First-principles data

crystal & space group & system & functional & remark & result \\
\hline
beta-Si₃N₄ & P6₃/m & substitutional S impurity at the N site, 3-fold Si-coordinated N site, mean distance 1.74 Å, total magnetic moment 0 μB for q = -1 and 1 μB for q = -2, metastable configuration for q = -1 & r²SCAN & it has rearranged away from the named sites; one charge is never the lowest (negative U); such barriers missed their lab check, and real ones can be far lower & Marcus barrier for conduction-band electron capture by the -1 charge state 0.01 eV; nonradiative hole capture barrier in the Marcus approximation, charge state -2 before capture 1.29 eV \\
tetragonal (P42/nmc) phase of ZrO₂ doped with Zn on 3.12% of cation sites, with 1.56% of the O sites vacant for charge compensation & - & lattice-matched to the polar phase's (111) plane under 0% biaxial strain, own minimum-energy orientation, cation disorder from a single Zr₃₁ZnO₆₃ SQS & r²SCAN & not checked against measurements & mean electronic dielectric constant 5.02 \\
P4mm BaTiO₃(001) ferroelectric capacitor with SrO-terminated SrRuO₃(001) top and bottom electrodes in short circuit & - & 17 cation planes thick, ending in TiO2, cubic perovskite SrRuO3 strained to fit the film, abrupt single-domain model, with Hf in place of all the outermost cations at its top interface, at the bottom electrode & spin-polarized r²SCAN+rVV10 on geometries relaxed without spin & the same calculation in r2SCAN+rVV10 missed its lab check; includes any change in the interface's bonding & change in electron Schottky barrier height on polarization reversal (P away from minus toward the electrode) 0.82 eV \\
organosilicate glass (SiCOH) with one methyl group to three Si (modelled as Si30C10O55H30) & - & reaction Si-O + H2 → Si-H + H-O of one molecule with one Si-O bond, at one 1.63 Å bond picked for a low transition state, with the attacked Si bonded to 4 O, and the leaving O to 2 Si at an angle of 126° to the bond & transition-state theory on r²SCAN+rVV10 & not checked against measurements; the glass is a bond-switching model; no tunnelling or back reaction & log10 of the frequency factor in s⁻¹ at 25 °C, zero-point term included 9.5; log₁₀ of the elementary-step rate constant in s⁻¹ once the molecule has reached the bond, at 400 °C -7.5; log10 of the reaction rate per bond in s⁻¹ at 400 °C, in equilibrium with the gas at 1 bar -9.8; log10 of the frequency factor in s⁻¹ at 400 °C, zero-point term included 9.4; log₁₀ of the elementary-step rate constant in s⁻¹ once the molecule has reached the bond, at 900 °C -0.5; log10 of the reaction rate per bond in s⁻¹ at 900 °C, in equilibrium with the gas at 1 bar -2.7 \\